## wurtzite aluminium nitride, Se at the N position, charge state -1
GGA-PBEsol results
on-site force constant of Se along the softest direction: 14.9 eV/Å²
on-site force constant of Se along the intermediate principal axis: 17.7 eV/Å²
largest eigenvalue of the on-site force-constant matrix of Se: 18.0 eV/Å²